{"formula": "titanium dioxide (TiO2)", "sg": "Pca21, No. 29", "case": "in the HfO2 lattice", "xc": "DFT-PBEsol", "average distance from the Ti site to its 7 nearest neighbors [Å]": 2.140}
{"formula": "TiNbO4", "sg": "P21", "xc": "DFT-PBEsol", "average distance from the Ti site to its 7 nearest neighbors [Å]": 2.046}
{"formula": "ordered Hf0.5Ti0.5O2", "sg": "Pc, No. 7", "xc": "DFT-PBEsol", "average distance from the Ti site to its 7 nearest neighbors [Å]": 2.118}